Calculations on the reaction Al(acac)* → Al* + acac* on Cu(111) (acac: acetylacetonate) with harmonic transition-state theory on RPBE//rev-vdW-DF2 yield a log10 of the forward rate constant in s⁻¹ (200 °C) of -17.5, a log10 of the forward rate constant in s⁻¹ (300 °C) of -12.2, a log10 of the forward rate constant in s⁻¹ (400 °C) of -8.4 and a log10 of the backward rate constant in s⁻¹ (300 °C, per site at unit coverages) of 11.9.